First-principles data

crystal & case & theory & remark & electronic energy of reaction [eV] & ΔG at 200 °C with each gas at 1 bar [eV] & ΔG at 300 °C with each gas at 1 bar [eV] & ΔG at 400 °C with each gas at 1 bar [eV] \\
\hline
the reaction Ru(acac)2(CO)2(g) + 19/3 O3(g) → Ru(s) + 6 CO2(g) + 6 CO(g) + 7 H2O(g) & acac: acetylacetonate & rev-vdW-DF2 & this method missed its lab check, putting depositions too far uphill & -40.39 & -48.87 & -50.58 & -52.27 \\
the reaction Mo(N(CH3)2)4(g) + 3 (CH3)3CNH2(g) → Mo(s) + 3 CH3C(CH2)CH3(g) + HN(CH3)2(g) + 6 HCN(g) + 10 H2(g) & - & RPBE//rev-vdW-DF2 & this method missed its lab check, putting depositions too far uphill & 11.51 & -1.94 & -4.19 & -6.46 \\